Within HSE06@PBE, a freestanding sheet of monoclinic BiSb$_{3}$Se$_{2}$Te$_{4}$ (space group Pm, no. 6) (1 ML) is found to have a calculated lowest direct bandgap of 1.346 eV.
the cubic AlP(110) surface (15.5 Å thin film) was studied in HSE06@PBE, where its calculated lowest direct bandgap equals 2.417 eV. As measured, bulk AlP (zincblende, F-43m) has a smallest direct gap of 3.63 eV (at zone centre, extrapolated to 0 K).